Relaxed structures from a DFT study of an In dangling bond (backed by two As and one O) near the interface of Al2O3 on In-terminated InAs(001)

They can include metastable forms and reference structures, such as a clean host or a free molecule. Learned potentials proposed many of the starting structures, and made any amorphous part.

A reaction's end (Al62As40H3In48O105, net moment 1 μB), relaxed in r2SCAN:
258
Lattice="12.2171 0 0 0 12.2171 0 -0.1269 -0.2775 28.9809" pbc="T T T"
In 3.401 5.546 0.037
O 8.311 8.169 0.014
O 10.363 10.268 0.108
In 2.769 0.306 0.369
In 6.418 8.889 0.54
In 6.276 3.103 0.63
In 12.155 9.202 0.61
In 9.321 12.128 0.644
In 8.948 6.441 1.122
As 1.51 4.382 1.524
As 4.563 7.427 1.667
As 4.537 1.587 1.901
As 10.857 1.597 1.864
As 1.617 10.711 1.9
As 7.534 10.77 1.982
As 7.568 4.604 2.329
As 10.84 7.674 2.28
In 3.117 9.046 3.297
In 0.042 0.007 3.436
In 2.966 3.098 3.354
In 0.213 5.919 3.378
In 6 0.047 3.482
In 9.258 2.987 3.505
In 9.115 9.264 3.526
In 5.91 6.14 3.602
As 1.602 7.572 4.916
As 4.547 10.601 4.915
As 1.541 1.534 4.955
As 7.628 1.489 4.973
As 4.425 4.54 5.033
As 10.786 4.543 4.957
As 7.576 7.667 4.973
As 10.707 10.731 4.997
In 9.147 6.073 6.398
In -0.006 9.079 6.42
In 3.026 12.152 6.432
In 9.118 -0.033 6.533
In -0.007 2.99 6.518
In 6.062 3.017 6.463
In 6.077 9.159 6.525
In 2.994 6.092 6.595
As 7.605 4.563 7.942
As 1.487 10.637 7.948
As 4.545 1.452 7.973
As 10.638 1.505 8.025
As 4.591 7.6 8.048
As 10.648 7.573 7.958
As 1.458 4.529 8.068
As 7.584 10.668 8.062
In 12.155 -0.081 9.48
In 2.998 2.951 9.511
In 9.077 3.034 9.51
In 9.106 9.066 9.512
In 3.043 9.162 9.489
In 6.035 -0.026 9.582
In 6.089 6.018 9.554
In 12.077 6.011 9.556
As 1.495 7.572 10.894
As 1.438 1.44 11.028
As 4.548 4.433 11.028
As 10.631 10.621 10.989
As 7.553 1.549 11.067
As 10.566 4.476 11.13
As 7.608 7.537 11.075
As 4.48 10.687 11.095
In 2.941 5.992 12.407
In 0.052 9.123 12.42
In 9.098 -0.043 12.479
In 6.011 9.062 12.527
In 2.918 -0.017 12.645
In 12.087 2.867 12.598
In 6.001 2.965 12.7
In 9.096 6.045 12.696
As 4.354 7.553 13.914
As 10.853 7.574 13.918
As 7.491 10.721 13.934
As 1.455 4.445 13.987
As 1.309 10.708 14.095
As 10.607 1.304 14.194
As 7.43 4.588 14.249
As 4.448 1.423 14.264
In 9.199 9.205 15.149
In 8.745 2.655 15.419
In -0.016 5.949 15.506
In 2.878 9.178 15.505
In 3.136 3.271 15.601
H 8.18 7.778 15.597
In 5.629 6.009 15.65
In 5.869 11.879 15.717
In 11.862 11.86 15.922
O 7.193 1.357 16.075
O 4.701 10.091 16.135
O 10.962 9.966 16.283
O 3.964 4.987 16.558
O 10.728 5.127 16.577
O 6.355 7.526 16.926
O 1.327 6.625 17.028
O 3.744 7.652 17.09
O 1.329 0.018 17.199
Al 5.112 8.733 17.197
O 8.227 9.844 17.236
O 2.299 2.597 17.396
O 9.1 2.741 17.442
O 9.691 7.731 17.548
O 1.71 9.543 17.456
Al 2.991 6.069 17.65
Al 7.907 8.111 17.553
O 11.452 1.37 17.664
Al 9.701 5.936 17.655
Al 7.177 1.286 17.826
O 8.063 5.296 17.846
Al 10.726 9.168 17.833
O 5.958 0.018 17.973
Al 0.935 1.559 17.986
Al 1.289 8.005 18.132
O 8.633 0.46 18.44
Al 1.865 11.046 18.358
Al 8.634 10.943 18.522
Al 8.227 3.738 18.589
O 5.686 9.555 18.602
Al 10.017 1.711 18.65
O 6.734 2.751 18.736
O 10.382 10.62 18.793
O 11.965 8.43 18.916
Al 2.823 3.058 19.048
O 2.561 4.801 19.006
Al 5.079 11.151 19.02
O 3.402 11.341 18.987
O 2.442 7.289 19.256
O 7.565 7.678 19.288
O 5.448 5.076 19.404
O 9.999 5.864 19.386
O 1.549 1.953 19.661
Al 6.369 6.441 19.801
O 0.764 11.417 19.822
O 9.182 2.965 19.896
O 11.689 3.444 19.913
O 8.01 10.185 19.94
Al 5.74 3.495 20.017
O 4.196 2.565 20.079
Al 11.194 11.434 20.12
Al 6.554 9.092 20.186
O 10.624 0.876 20.251
O 0.202 6.181 20.327
O 5.26 7.739 20.336
Al 11.129 4.974 20.379
Al 1.863 5.58 20.462
Al 3.547 7.813 20.52
Al 11.609 7.788 20.572
Al 9.044 6.572 20.739
O 5.544 10.689 20.777
O 9.862 8.117 20.94
Al 0.556 2.7 21.069
O 7.454 5.993 21.152
O 2.967 9.313 21.238
Al 1.59 -0.161 21.319
Al 9.972 2.212 21.302
Al 8.91 9.691 21.408
O 6.656 3.518 21.543
O 3.035 6.436 21.494
O 10.598 10.486 21.499
O 3.335 -0.041 21.608
O 5.9 0.996 21.616
Al 4.184 1.557 21.622
O 1.554 4.144 21.592
O 10.138 5.479 21.771
O 7.329 8.774 21.92
Al 4.087 10.534 21.93
O 0.258 8.242 21.985
O 0.981 1.264 22.081
Al 6.57 11.646 22.234
O 8.277 11.136 22.317
O 8.749 1.671 22.442
O 11.289 2.731 22.384
O 0.854 10.86 22.405
Al 1.658 9.264 22.513
Al 7 2.095 22.569
Al 7.029 5.104 22.631
O 3.797 2.615 22.918
O 5.223 5.112 22.958
Al 3.972 6.355 22.961
Al 11.435 10.717 23.057
O 4.775 7.875 23.16
O 5.357 10.819 23.183
Al 1.377 4.527 23.349
O 8.462 4.391 23.441
Al 6.491 8.146 23.362
Al 8.944 0.139 23.464
O 10.842 0.165 23.48
Al -0.047 1.535 23.531
Al 10.335 5.187 23.546
O 0.028 5.606 23.461
O 3.001 10.303 23.605
O 7.104 0.491 23.753
Al -0.026 7.453 23.786
Al 4.748 3.67 23.879
O 7.174 6.588 23.864
O 1.759 8.148 23.854
O 2.76 5.502 24.028
O 6.301 2.782 24.11
O 11.491 9.358 24.172
O 0.944 3.067 24.256
O 10.385 6.858 24.257
Al 4.25 11.237 24.443
Al 8.378 3.571 25.003
O 6.613 9.02 24.992
O 8.926 11.294 24.95
O 4.471 0.616 25.051
O 0.722 0.751 25.127
O 10.174 4.046 25.091
Al 2.67 9.091 25.064
Al 6.456 1.23 25.28
O 4.456 4.459 25.517
Al 7.267 6.286 25.621
Al 7.516 10.406 25.605
Al 3.347 5.875 25.706
O 0.254 7.478 25.7
O 8.172 1.941 25.762
Al 1.28 2.327 25.818
O 3.568 7.675 25.774
O 4.209 10.09 25.793
Al 11.937 9.234 25.91
O 7.208 4.512 25.98
Al 10.43 6.888 26.024
O 1.422 10.025 25.992
Al 5.218 8.364 26.18
O 6.455 11.69 26.211
Al 0.742 11.67 26.349
O 8.745 6.689 26.418
O 11.393 10.893 26.402
O 5.852 6.78 26.49
Al 9.739 11.284 26.526
Al 4.093 1.353 26.62
O 5.64 2.206 26.662
O 2.736 2.34 26.69
Al 5.661 4.002 26.717
Al 10.935 3.955 26.683
O 0.081 2.904 26.974
O 11.381 5.63 27.019
O 10.623 8.419 26.955
O 8.495 10.062 27.04
O 2.26 5.628 27.08
Al 5.117 10.941 27.107
Al 0.713 6.566 27.179
Al 8.689 1.857 27.493
H 8.548 5.838 27.54
O 9.604 0.366 27.641
O 9.733 3.233 27.706
O 5.562 9.359 27.707
O 4.106 -0.039 27.767
O 1.102 0.203 27.89
H 8.944 4.331 28.138
Al 9.298 8.881 28.051
O 8.405 5.187 28.343
O 5.061 4.257 28.364
O 0.902 7.619 28.505
O 7.59 1.626 28.811
In 0.311 2.026 28.907

A reaction's end (Al62As40H3In48O105, net moment 1 μB), relaxed in r2SCAN:
258
Lattice="12.2171 0 0 0 12.2171 0 -0.1269 -0.2775 28.9809" pbc="T T T"
In 3.223 5.392 0.014
O 10.094 10.015 0.023
In 2.718 0.199 0.347
In 6.203 2.829 0.374
In 6.315 8.676 0.46
In 11.951 9.123 0.457
In 9.075 11.88 0.583
In 9.019 6.189 0.865
As 1.354 4.15 1.463
As 4.422 7.284 1.606
As 4.471 1.501 1.847
As 1.492 10.584 1.791
As 10.732 1.24 1.893
As 7.396 10.511 2.001
As 7.557 4.439 2.095
As 10.784 7.508 2.17
In 3.023 8.937 3.2
In 2.881 3 3.32
In 0.129 5.759 3.29
In 9.225 2.822 3.379
In 5.88 5.997 3.427
In 5.914 12.105 3.425
In 9.074 9.053 3.456
In 0.026 12.027 3.464
As 1.539 7.421 4.822
As 1.505 1.401 4.931
As 7.567 1.366 4.874
As 4.428 4.418 4.939
As 10.707 4.393 4.885
As 7.521 7.476 4.902
As 4.446 10.468 4.867
As 10.643 10.54 4.961
In 6.031 2.888 6.405
In 9.095 5.923 6.356
In 12.171 8.915 6.378
In 6.028 9.018 6.433
In 2.983 12.028 6.422
In 9.071 12.061 6.448
In 12.156 2.868 6.464
In 2.983 5.981 6.496
As 4.519 1.339 7.938
As 7.563 4.426 7.915
As 10.606 7.426 7.922
As 1.438 10.499 7.913
As 10.588 1.377 7.971
As 1.436 4.421 7.984
As 4.552 7.485 7.993
As 7.539 10.542 7.981
In 12.118 12.023 9.439
In 2.974 2.863 9.46
In 9.055 2.914 9.485
In 6.058 5.916 9.511
In 12.075 5.893 9.511
In 9.079 8.965 9.453
In 3.021 9.054 9.458
In 6.027 12.08 9.536
As 1.485 7.457 10.87
As 1.408 1.351 10.978
As 4.517 4.343 10.998
As 7.581 7.448 11.03
As 10.604 10.508 10.96
As 7.533 1.438 11.052
As 10.557 4.371 11.096
As 4.47 10.589 11.058
In 2.943 5.91 12.413
In 0.03 9.007 12.388
In 6.01 8.984 12.512
In 9.088 12.068 12.467
In 2.923 -0.077 12.592
In 12.095 2.792 12.584
In 9.091 5.967 12.645
In 5.981 2.886 12.675
As 4.365 7.478 13.919
As 10.833 7.482 13.915
As 7.48 10.639 13.941
As 1.447 4.382 14.002
As 1.351 10.594 14.033
As 10.617 1.216 14.172
As 4.414 1.373 14.249
As 7.422 4.529 14.21
In 9.208 9.141 15.157
In 8.74 2.584 15.356
In 0.006 5.912 15.536
In 2.914 9.123 15.516
In 3.15 3.246 15.628
H 8.215 7.704 15.644
In 5.676 5.982 15.677
In 5.861 11.858 15.712
In 11.944 11.756 15.819
O 7.174 1.318 16.005
O 4.724 10.06 16.125
O 10.988 9.915 16.259
O 3.977 4.984 16.566
O 10.858 5.079 16.727
O 1.366 6.671 17.015
O 6.373 7.514 16.958
O 3.77 7.667 17.13
O 1.246 0.059 17.219
Al 5.149 8.739 17.225
O 8.298 9.785 17.258
O 2.329 2.597 17.438
O 8.942 2.668 17.4
O 1.742 9.59 17.459
Al 3.01 6.081 17.649
O 9.748 7.704 17.573
Al 7.954 8.044 17.574
O 11.427 1.577 17.703
Al 9.778 5.921 17.723
Al 7.216 1.332 17.771
O 8.125 5.317 17.806
Al 10.733 9.178 17.835
O 5.979 0.055 17.937
Al 0.897 1.623 18.012
Al 1.317 8.048 18.131
O 8.631 0.442 18.418
Al 1.874 11.102 18.36
Al 8.664 10.936 18.513
Al 8.184 3.755 18.552
O 5.719 9.605 18.607
Al 9.963 1.719 18.653
O 6.687 2.772 18.721
O 10.424 10.652 18.781
O 11.993 8.464 18.914
O 3.425 11.418 18.944
O 2.572 4.846 19.019
Al 5.103 11.209 19.008
Al 2.831 3.099 19.084
O 2.436 7.337 19.291
O 7.598 7.685 19.325
O 5.507 5.112 19.437
O 9.986 5.886 19.467
O 1.494 2.077 19.701
O 9.135 2.966 19.841
O 0.795 11.499 19.836
Al 6.377 6.49 19.88
O 8.046 10.215 19.948
O 4.201 2.629 20.128
Al 5.773 3.524 20.056
Al 11.214 11.492 20.116
O 11.528 3.443 20.2
Al 6.583 9.151 20.197
O 10.625 0.916 20.254
O 5.277 7.808 20.339
O 0.208 6.216 20.35
Al 11.116 5.056 20.508
Al 1.89 5.656 20.474
Al 3.565 7.882 20.533
Al 11.635 7.848 20.573
Al 9.04 6.651 20.792
O 5.578 10.769 20.773
O 9.896 8.181 20.955
Al 0.591 2.774 21.19
O 7.455 6.085 21.244
O 3.012 9.401 21.227
Al 1.615 -0.068 21.339
Al 10.075 2.345 21.272
Al 8.944 9.756 21.424
O 3.075 6.494 21.502
O 10.633 10.543 21.503
O 3.368 0.048 21.598
O 6.698 3.59 21.586
O 1.584 4.229 21.628
O 5.953 1.093 21.661
Al 4.231 1.633 21.669
O 10.115 5.565 21.867
O 7.364 8.833 21.936
Al 4.128 10.624 21.939
O 0.314 8.3 21.966
O 1.023 1.335 22.166
Al 6.623 11.744 22.235
O 8.313 11.211 22.322
O 8.825 1.738 22.413
O 0.893 10.932 22.403
O 11.301 2.785 22.55
Al 1.698 9.346 22.486
Al 7.091 2.181 22.615
Al 7.075 5.165 22.709
O 3.865 2.689 22.969
O 5.27 5.187 23.005
Al 4.009 6.42 22.97
O 4.815 7.938 23.126
Al 11.477 10.787 23.056
O 5.405 10.94 23.188
Al 1.41 4.617 23.395
Al 6.523 8.19 23.371
Al 9.018 0.208 23.466
O 10.898 0.208 23.518
O 8.495 4.427 23.528
O 0.051 5.683 23.487
Al -0.016 1.618 23.634
Al 10.336 5.237 23.647
O 3.058 10.413 23.591
O 7.188 0.596 23.799
Al 0.033 7.535 23.774
O 1.832 8.248 23.826
Al 4.806 3.748 23.931
O 2.804 5.587 24.046
O 7.219 6.659 23.957
O 6.379 2.881 24.193
O 11.562 9.423 24.156
O 1.011 3.176 24.313
O 10.416 6.943 24.265
Al 4.294 11.349 24.447
O 8.963 11.305 24.943
O 6.575 9.096 24.964
Al 2.72 9.2 25.047
O 4.52 0.731 25.062
Al 8.346 3.662 25.129
O 0.665 0.94 25.275
Al 6.498 1.304 25.34
O 10.07 4.215 25.35
Al 7.497 10.482 25.534
O 4.517 4.553 25.555
Al 3.395 5.96 25.715
Al 7.321 6.45 25.735
O 0.378 7.599 25.662
O 3.61 7.763 25.757
O 4.245 10.187 25.784
O 8.165 2.033 25.921
Al 1.224 2.559 25.947
Al 12.049 9.335 25.884
Al 10.536 7.005 26
O 1.502 10.187 25.993
O 7.233 4.68 26.104
Al 5.226 8.473 26.191
O 6.47 11.761 26.221
O 11.452 10.952 26.403
Al 0.742 11.811 26.423
O 8.797 7.077 26.488
Al 9.755 11.086 26.535
Al 4.069 1.448 26.62
O 5.904 6.93 26.605
O 2.727 2.437 26.739
O 5.643 2.278 26.761
Al 5.678 4.106 26.807
O 10.725 8.543 26.901
O 8.411 9.935 26.93
Al 10.723 4.16 27.041
O 11.479 5.799 26.972
O 0.105 3.24 27.101
O 2.297 5.689 27.058
Al 0.792 6.662 27.139
Al 5.129 11.021 27.126
H 8.992 5.783 27.449
Al 8.735 1.67 27.592
O 4.047 0.019 27.731
O 9.576 0.136 27.663
O 5.519 9.438 27.742
Al 9.114 8.577 27.796
O 0.994 0.363 28.015
O 10.067 2.725 27.963
O 9.312 5.043 28.018
O 4.921 4.262 28.398
O 0.969 7.696 28.484
H 7.371 3.794 28.644
O 7.58 1.202 28.847
In 11.904 1.995 28.787
O 8.057 7.651 28.939

A reaction's end (Al62As40H3In48O105, net moment 1 μB), relaxed in r2SCAN:
258
Lattice="12.2171 0 0 0 12.2171 0 -0.1269 -0.2775 28.9809" pbc="T T T"
In 0.488 2.275 0.044
In 3.341 5.551 0.057
H 11.439 5.715 0.096
In 2.707 0.209 0.372
In 6.415 8.745 0.459
In 12.013 9.077 0.545
In 6.08 2.908 0.577
In 9.34 11.806 0.613
In 9.104 6.266 0.921
As 1.531 4.342 1.594
As 4.545 7.375 1.654
As 10.805 1.407 1.793
As 1.534 10.578 1.83
As 4.453 1.44 1.961
As 7.603 4.489 2.022
As 7.499 10.599 1.98
As 10.772 7.619 2.325
In 3.082 8.984 3.26
In 9.243 2.903 3.371
In 2.97 3.038 3.4
In 0.179 5.885 3.385
In 6.008 6.03 3.444
In 0.044 12.121 3.41
In 6.023 12.158 3.467
In 9.072 9.168 3.566
As 1.526 1.443 4.942
As 7.646 1.433 4.915
As 10.754 4.432 4.896
As 1.611 7.502 4.91
As 4.535 10.516 4.891
As 4.522 4.487 4.971
As 7.563 7.533 4.965
As 10.704 10.652 4.988
In 6.092 2.94 6.438
In 9.16 5.966 6.379
In 0.001 9.008 6.408
In 3.036 12.079 6.414
In -0.026 2.907 6.481
In 3.054 6.019 6.534
In 6.065 9.058 6.488
In 9.137 12.136 6.495
As 4.568 1.382 7.949
As 7.622 4.477 7.943
As 10.66 7.484 7.935
As 1.498 10.569 7.936
As 10.645 1.435 8.021
As 1.489 4.45 7.991
As 4.601 7.524 8.043
As 7.596 10.592 8
In 3.02 2.897 9.473
In 9.098 2.962 9.512
In 12.122 5.924 9.505
In 6.111 5.951 9.54
In 9.12 9.003 9.47
In 3.062 9.105 9.471
In 6.076 12.119 9.545
In 12.173 12.069 9.466
As 1.532 7.485 10.858
As 1.456 1.392 11.001
As 4.565 4.372 11.013
As 10.649 10.546 10.972
As 7.586 1.467 11.064
As 10.608 4.41 11.108
As 7.627 7.487 11.053
As 4.521 10.624 11.067
In 2.987 5.949 12.407
In 0.053 9.001 12.365
In 9.135 -0.118 12.489
In 6.044 9.014 12.528
In 2.988 -0.031 12.586
In 12.127 2.816 12.595
In 6.036 2.911 12.676
In 9.131 5.992 12.65
As 4.406 7.498 13.93
As 10.855 7.514 13.918
As 7.507 10.676 13.948
As 1.458 4.441 13.983
As 1.429 10.57 13.979
As 10.672 1.23 14.205
As 4.468 1.403 14.245
As 7.483 4.536 14.218
In 9.194 9.139 15.157
In 8.786 2.588 15.389
In 3.186 3.3 15.55
In 0.004 5.941 15.536
In 2.932 9.127 15.532
H 8.222 7.695 15.611
In 5.738 5.992 15.664
In 12.008 11.652 15.719
In 5.886 11.88 15.723
O 7.205 1.327 16.009
O 4.737 10.088 16.12
O 10.986 9.894 16.257
O 4.007 5.019 16.541
O 10.892 5.108 16.768
O 6.384 7.549 16.932
O 1.384 6.722 16.979
O 3.771 7.711 17.147
O 1.159 0.073 17.226
Al 5.163 8.767 17.218
O 2.361 2.613 17.346
O 8.305 9.788 17.276
O 8.911 2.664 17.439
O 1.728 9.633 17.484
Al 3.019 6.115 17.605
O 9.724 7.709 17.594
Al 7.941 8.052 17.614
Al 9.782 5.935 17.745
Al 7.247 1.362 17.779
O 11.435 1.796 17.817
O 8.131 5.33 17.793
Al 10.701 9.194 17.843
O 6 0.077 17.939
Al 0.903 1.681 17.932
Al 1.302 8.078 18.122
Al 1.835 11.15 18.391
O 8.637 0.459 18.46
Al 8.645 10.951 18.534
Al 8.183 3.786 18.576
O 5.697 9.632 18.61
Al 9.956 1.756 18.729
O 6.694 2.791 18.738
O 10.409 10.668 18.794
O 11.964 8.45 18.895
O 3.408 11.495 18.912
Al 2.908 3.138 18.965
O 2.578 4.873 18.96
Al 5.082 11.243 18.993
O 2.397 7.349 19.296
O 7.544 7.688 19.337
O 5.501 5.129 19.439
O 9.976 5.873 19.496
O 1.569 2.122 19.601
O 9.171 3.05 19.873
Al 6.344 6.506 19.935
O 0.753 11.545 19.877
O 8.015 10.206 19.952
O 4.198 2.65 20.088
Al 5.769 3.54 20.057
Al 11.16 11.519 20.149
Al 6.542 9.161 20.204
O 10.578 0.941 20.325
O 0.189 6.167 20.329
O 5.236 7.832 20.347
Al 1.904 5.692 20.429
O 11.508 3.383 20.525
Al 11.601 7.816 20.541
Al 3.527 7.916 20.534
Al 11.09 5.03 20.55
O 5.522 10.795 20.766
Al 9.03 6.604 20.863
Al 0.811 2.796 21.037
O 9.866 8.148 20.965
O 2.952 9.442 21.189
O 7.425 6.082 21.291
Al 1.495 -0.033 21.415
Al 10.046 2.403 21.382
Al 8.9 9.73 21.432
O 3.067 6.51 21.487
O 10.576 10.532 21.51
O 3.25 0.098 21.614
O 5.869 1.098 21.644
Al 4.173 1.659 21.641
O 6.669 3.593 21.585
O 1.689 4.222 21.577
O 10.06 5.485 21.889
O 0.288 8.292 21.911
O 7.332 8.802 21.943
Al 4.051 10.664 21.918
O 0.782 1.421 22.127
Al 6.553 11.743 22.228
O 8.72 1.68 22.349
O 8.237 11.172 22.325
Al 1.638 9.349 22.46
O 0.817 10.949 22.452
Al 7.021 2.176 22.608
Al 7.051 5.131 22.754
O 3.722 2.722 22.92
O 10.909 2.999 22.985
O 5.236 5.179 22.997
Al 3.986 6.429 22.962
O 4.808 7.927 23.135
Al 11.392 10.769 23.076
O 5.32 10.944 23.17
Al 8.928 0.197 23.439
Al 1.476 4.552 23.368
O 0.126 5.614 23.368
Al 6.516 8.14 23.388
O 10.803 0.215 23.487
O 8.417 4.31 23.58
Al 10.436 4.921 23.599
O 2.987 10.382 23.573
Al 12.008 1.705 23.669
Al 0.046 7.427 23.741
O 1.851 8.173 23.717
O 7.093 0.565 23.756
Al 4.702 3.748 23.897
O 2.824 5.542 24.041
O 7.196 6.605 24.013
O 6.208 2.819 24.145
O 11.506 9.347 24.11
O 10.48 6.737 24.234
O 0.977 3.172 24.35
Al 4.216 11.289 24.451
O 8.899 11.317 24.929
Al 2.647 9.116 25.011
O 6.545 9.073 24.961
O 4.405 0.676 25.063
O 0.544 0.907 25.229
Al 8.348 3.617 25.195
Al 6.355 1.275 25.26
O 10.028 4.163 25.477
Al 7.46 10.455 25.529
O 4.477 4.515 25.555
O 0.547 7.603 25.629
Al 3.395 5.936 25.716
O 3.588 7.728 25.737
O 8.056 1.944 25.806
Al 7.297 6.36 25.802
Al 11.995 9.249 25.828
O 4.194 10.141 25.791
Al 10.431 6.814 25.949
O 1.436 10.139 25.908
Al 1.128 2.468 25.957
O 7.213 4.586 26.199
Al 5.202 8.446 26.18
O 6.424 11.734 26.199
Al 0.676 11.736 26.34
O 11.376 10.876 26.354
O 8.775 6.945 26.546
Al 9.701 11.116 26.509
Al 3.988 1.399 26.636
O 5.862 6.893 26.611
O 5.555 2.228 26.699
O 2.624 2.377 26.775
Al 5.62 4.014 26.779
O 11.561 5.7 26.79
O 10.743 8.365 26.81
O 8.433 9.882 26.887
Al 10.789 4.123 27.12
O 2.334 5.672 27.091
Al 0.807 6.639 27.092
Al 5.092 10.995 27.119
O -0.066 2.974 27.183
Al 8.437 1.583 27.496
O 9.443 0.17 27.641
Al 9.174 8.51 27.711
O 5.529 9.418 27.728
O 4.046 -0.005 27.767
O 9.442 3.02 27.846
O 1.037 0.186 27.915
O 4.999 4.235 28.416
O 0.861 7.454 28.594
O 7.373 1.382 28.823
H 9.437 3.186 28.796
O 10.557 4.856 28.91
O 8.146 7.668 28.939
O 10.098 9.718 28.877
